Simulation summary

r2SCAN+rVV10 run on Y3AgSiSe7 [P63] finished: net magnetization = 0.00 μ_B/atom
r2SCAN+rVV10 run on MnSb10Te7 [P-3m1] finished: volumetric mass density = 6.45 g/cm3, formation energy ΔEcp relative to the most competing phases = 21 meV per atom, cohesive energy Ec = 2.84 eV/atom, DOS(EF) = 0.05 per eV per atom
r2SCAN run on BaPbAl₄O₈ [Pmn2₁] finished: volumetric mass density = 4.76 g/cm3, formation energy ΔEcp relative to the most competing phases = 22 meV per atom, cohesive energy Ec = 6.00 eV/atom
RPBE run on MnRh₂ZnSb [I4/mmm], (001) surface plane finished: adsorption energy of atomic oxygen at the GGA-RPBE level = 1.03 eV, adsorption energy of CO calculated with the RPBE functional = -0.69 eV, RPBE-calculated ΔE_ads(O) − ΔE_ads(CO) = 1.72 eV
r2SCAN+rVV10 run on B2AsP [P-4m2] finished: calculated energy gap = 1.26 eV
r2SCANh run on Bi₃CuO₆ [P2/m] finished: V/N = 14.5 A^3/atom
r2SCAN run on L12-ordered Fe₃Pt, (111) surface plane finished: surface energy = 2.09 J/m²
r2SCAN+rVV10 run on B5C6N5 [Cm] finished: net magnetization = 0.00 μ_B/atom